First-principles data

LAK on r2SCAN geometries gives an O atom (bonded to 2 Ga and 1 Zn at 1.82 to 1.98 Å) in amorphous phase of In-Ga-Zn-O with 1:2:1 cation stoichiometry (quenched structure 6, no defects) (remark: such values missed their lab check; a learned potential made the glass) a ¹⁷O quadrupolar coupling constant C_Q of 5.51 MHz.

LAK on r2SCAN geometries gives an O atom (bonded to 1 In and 2 Ga at 1.86 to 2.24 Å) in amorphous phase of In-Ga-Zn-O with 3:2:1 cation stoichiometry (quenched structure 5, no defects) (remark: such values missed their lab check; a learned potential made the glass) a ¹⁷O quadrupolar coupling constant C_Q of 5.13 MHz.

LAK on r2SCAN geometries predicts that an O atom (bonded to 2 In and 2 Zn at 1.92 to 2.21 Å) in amorphous phase of In-Ga-Zn-O with 1:1:4 cation stoichiometry (quenched structure 6, no defects) (remark: such values missed their lab check; a learned potential made the glass) has a ¹⁷O quadrupolar coupling constant C_Q of 1.93 MHz.

DFT-r2SCAN predicts that an O atom (bonded to 2 In and 2 Ga; 2.17 Å from the defect) at an O vacancy (charge +2; the missing O was bonded to 1 In and 2 Ga; nearest metals Ga at 2.1 Å, Ga at 2.2 Å, In at 2.3 Å, Ga at 3.2 Å and In at 3.5 Å) in amorphous indium gallium oxide with an atomic In:Ga ratio of 2:1 (remark: such values missed their lab check; a learned potential made the glass) has a ¹⁷O quadrupolar coupling constant C_Q of -2.32 MHz and an EFG tensor asymmetry of 0.77.

LAK on r2SCAN geometries gives an O atom (bonded to 4 Zn at 1.96 to 2.01 Å) in amorphous gallium zinc oxide with an atomic Ga:Zn ratio of 1:5 (quenched structure 6, no defects) (remark: such values missed their lab check; a learned potential made the glass) a ¹⁷O quadrupolar coupling constant C_Q of 2.00 MHz.

LAK on r2SCAN geometries gives an O atom (bonded to 2 In and 2 Zn at 2.03 to 2.32 Å) in amorphous In-Ga-Zn oxide (In:Ga:Zn = 5:1:3) (defect-free, quenched sample 6) (remark: such values missed their lab check; a learned potential made the glass; the sign means little, as η is near 1) a ¹⁷O quadrupolar coupling constant C_Q of -2.15 MHz.

LAK on r2SCAN geometries predicts that an O atom (neighbours Ga at 1.80 Å (which has 4 O), Ga at 1.83 Å (4 O); 2.9 Å from the defect) at an O vacancy holding two H (charge 0; as two H on metals; the missing O was bonded to 3 Ga; nearest metals Ga at 1.7 Å, Ga at 2.1 Å, Ga at 2.9 Å, Ga at 3.2 Å and Ga at 3.5 Å) in Ga₂O₃ in the amorphous phase (remark: such values missed their lab check; a learned potential made the glass) has a ¹⁷O quadrupolar coupling constant C_Q of 5.16 MHz and an EFG tensor asymmetry of 0.79.

HSE06 on r2SCAN geometries gives an O atom (bonded to 3 In and 1 Zn; 3.76 Å from the defect) at an O vacancy (charge 0; the missing O was bonded to 2 In and 2 Zn; nearest metals In at 1.7 Å, In at 2.0 Å, Zn at 2.1 Å, Zn at 2.5 Å and In at 3.6 Å) in amorphous indium zinc oxide with an atomic In:Zn ratio of 1:1 (remark: such values missed their lab check; a learned potential made the glass) a ¹⁷O quadrupolar coupling constant C_Q of -2.02 MHz.

LAK on r2SCAN geometries predicts that an O atom (bonded to 4 Zn; 3.33 Å from the defect) at an O vacancy with one H 3.9 Å away (charge -1; as H on metal; the missing O was bonded to 4 Zn; the metals nearest to the vacant site are Zn at 1.6 Å, Zn at 1.8 Å, Zn at 1.9 Å, Zn at 2.1 Å and Zn at 2.9 Å) in amorphous gallium zinc oxide with an atomic Ga:Zn ratio of 1:2 (remark: such values missed their lab check; a learned potential made the glass; it may ionize in a larger cell; metals trap two of the electrons, and in HSE06 such forms are almost never as stable as charge +1) has a ¹⁷O quadrupolar coupling constant C_Q of 1.73 MHz.

HSE06 on r2SCAN geometries predicts that an O atom (bonded to 4 In; 3.39 Å from the defect) at an O vacancy (charge 0; the missing O was bonded to 3 In; nearest metals In at 1.7 Å, In at 1.9 Å, In at 2.0 Å, In at 3.6 Å and Zn at 3.7 Å) in amorphous phase of In-Ga-Zn-O with 3:1:1 cation stoichiometry (remark: such values missed their lab check; a learned potential made the glass) has a ¹⁷O quadrupolar coupling constant C_Q of -1.47 MHz.

r2SCAN with semicore states predicts that an O atom (bonded to 2 Ga and 2 Zn at 1.84 to 2.41 Å) in amorphous Ga-Zn oxide (Ga:Zn = 1:1) (defect-free, quenched sample 8) (remark: such values missed their lab check; a learned potential made the glass) has a ¹⁷O quadrupolar coupling constant C_Q of 4.60 MHz.

HSE06 on r2SCAN geometries predicts that an O atom (bonded to 2 Ga and 1 Zn; 2.70 Å from the defect) at an O vacancy holding one H (charge -1; as H on metal; the missing O was bonded to 2 Ga and 1 Zn; nearest metals Ga at 1.5 Å, Ga at 1.5 Å, Zn at 2.1 Å, Zn at 3.5 Å and Zn at 3.6 Å) in amorphous In-Ga-Zn oxide (In:Ga:Zn = 1:4:1) (remark: such values missed their lab check; a learned potential made the glass; metals trap two of the electrons, and in HSE06 such forms are almost never as stable as charge +1) has a ¹⁷O quadrupolar coupling constant C_Q of 6.06 MHz.

DFT-r2SCAN gives an O atom (bonded to 4 In; 2.56 Å from the defect) at an O vacancy holding one H (charge -1; as H on metal; the missing O was bonded to 4 In; nearest metals In at 2.0 Å, In at 2.0 Å, In at 2.5 Å, In at 2.5 Å and Zn at 3.4 Å) in amorphous phase of In-Ga-Zn-O with 10:1:1 cation stoichiometry (remark: such values missed their lab check; a learned potential made the glass; it may ionize in a larger cell; metals trap two of the electrons, and in HSE06 such forms are almost never as stable as charge +1) a ¹⁷O quadrupolar coupling constant C_Q of -2.09 MHz and an EFG tensor asymmetry of 0.44.

HSE06 on r2SCAN geometries predicts that an O atom (bonded to 4 In; 2.85 Å from the defect) at interstitial H (charge -1; as a hydroxyl; nearest metals In at 2.6 Å, In at 2.7 Å, In at 2.7 Å, In at 2.7 Å and In at 2.9 Å) in In₂O₃ in the amorphous phase (remark: such values missed their lab check; a learned potential made the glass; it may ionize in a larger cell; metals trap two of the electrons, and in HSE06 such forms are almost never as stable as charge +1) has a ¹⁷O quadrupolar coupling constant C_Q of 1.36 MHz.

DFT-r2SCAN predicts that an O atom (bonded to 2 Ga and 1 Zn; 2.94 Å from the defect) at an O vacancy (charge +2; the missing O was bonded to 1 In and 2 Ga; nearest metals In at 2.2 Å, Ga at 2.4 Å, Ga at 2.8 Å, Ga at 2.9 Å and Zn at 3.0 Å) in amorphous phase of In-Ga-Zn-O with 1:3:2 cation stoichiometry (remark: such values missed their lab check; a learned potential made the glass) has a ¹⁷O quadrupolar coupling constant C_Q of 5.41 MHz and an EFG tensor asymmetry of 0.09.

HSE06 on r2SCAN geometries predicts that an O atom (bonded to 2 In, 1 Ga and 1 Zn; 2.87 Å from the defect) at an O vacancy holding one H (charge -1; as H on metal; the missing O was bonded to 3 In and 1 Zn; nearest metals In at 1.8 Å, In at 2.1 Å, Zn at 2.2 Å, In at 2.3 Å and Ga at 3.2 Å) in amorphous phase of In-Ga-Zn-O with 2:1:1 cation stoichiometry (remark: such values missed their lab check; a learned potential made the glass; it may ionize in a larger cell; metals trap two of the electrons, and in HSE06 such forms are almost never as stable as charge +1) has a ¹⁷O quadrupolar coupling constant C_Q of -3.64 MHz.

r2SCAN with semicore states predicts that an O atom (bonded to 2 Ga and 1 Zn at 1.85 to 1.93 Å) in amorphous phase of In-Ga-Zn-O with 1:3:6 cation stoichiometry (quenched structure 5, no defects) (remark: such values missed their lab check; a learned potential made the glass) has a ¹⁷O quadrupolar coupling constant C_Q of 4.40 MHz.

HSE06 on r2SCAN geometries predicts that an O atom (bonded to 1 In, 1 Ga and 1 Zn; 2.12 Å from the defect) at an O vacancy (charge +2; the missing O was bonded to 1 Ga and 2 Zn; nearest metals Zn at 2.1 Å, Ga at 2.1 Å, Zn at 2.9 Å, In at 2.9 Å and Ga at 3.1 Å) in amorphous InGaZnO4 (cooled at 3 K/ps) (remark: such values missed their lab check; a learned potential made the glass; includes a lasting rearrangement of the glass) has a ¹⁷O quadrupolar coupling constant C_Q of 4.44 MHz.

DFT-r2SCAN predicts that an O atom (bonded to 1 In and 3 Zn; 3.30 Å from the defect) at interstitial H (charge -1; as a hydroxyl; nearest metals In at 2.6 Å, Zn at 2.7 Å, In at 2.7 Å, Zn at 2.9 Å and Zn at 2.9 Å) in amorphous indium zinc oxide with an atomic In:Zn ratio of 1:3 (remark: such values missed their lab check; a learned potential made the glass; it may ionize in a larger cell; metals trap two of the electrons, and in HSE06 such forms are almost never as stable as charge +1; includes a lasting rearrangement of the glass) has a ¹⁷O quadrupolar coupling constant C_Q of 3.50 MHz and an EFG tensor asymmetry of 0.30.

LAK on r2SCAN geometries gives an O atom (bonded to 3 Ga; 3.99 Å from the defect) at an O vacancy holding two H (charge 0; as two H on metals; the missing O was bonded to 1 In and 2 Ga; nearest metals Ga at 2.0 Å, In at 2.0 Å, Ga at 2.4 Å, Ga at 3.0 Å and Ga at 3.2 Å) in amorphous indium gallium oxide with an atomic In:Ga ratio of 1:5 (remark: such values missed their lab check; a learned potential made the glass) a ¹⁷O quadrupolar coupling constant C_Q of 5.57 MHz.

HSE06 on r2SCAN geometries gives an O atom (bonded to 2 In and 1 Ga; 3.71 Å from the defect) at interstitial H (charge -1; as a hydroxyl; nearest metals Ga at 2.6 Å, In at 2.6 Å, In at 2.6 Å, Ga at 3.1 Å and In at 3.2 Å) in amorphous indium gallium oxide with an atomic In:Ga ratio of 1:1 (remark: such values missed their lab check; a learned potential made the glass; it may ionize in a larger cell; metals trap two of the electrons, and in HSE06 such forms are almost never as stable as charge +1; includes a lasting rearrangement of the glass) a ¹⁷O quadrupolar coupling constant C_Q of 6.12 MHz.

LAK on r2SCAN geometries predicts that an O atom (bonded to 3 Ga; 2.76 Å from the defect) at an O vacancy (charge 0; the missing O was bonded to 2 In and 1 Ga; nearest metals Ga at 1.5 Å, In at 1.8 Å, In at 2.3 Å, Ga at 3.4 Å and Ga at 3.4 Å) in amorphous indium gallium oxide with an atomic In:Ga ratio of 1:2 (remark: such values missed their lab check; a learned potential made the glass) has a ¹⁷O quadrupolar coupling constant C_Q of 5.97 MHz.

r2SCAN with semicore states predicts that an O atom (bonded to 2 In and 2 Zn at 2.01 to 2.24 Å) in amorphous phase of In-Ga-Zn-O with 2:1:3 cation stoichiometry (quenched structure 3, no defects) (remark: such values missed their lab check; a learned potential made the glass) has a ¹⁷O quadrupolar coupling constant C_Q of 3.20 MHz.

r2SCAN with semicore states gives an O atom (bonded to 3 In at 2.03 to 2.13 Å) (the lower in coupling of 2 such) in amorphous phase of In-Ga-Zn-O with 4:1:1 cation stoichiometry (quenched structure 7, no defects) (remark: such values missed their lab check; a learned potential made the glass) a ¹⁷O quadrupolar coupling constant C_Q of 5.29 MHz.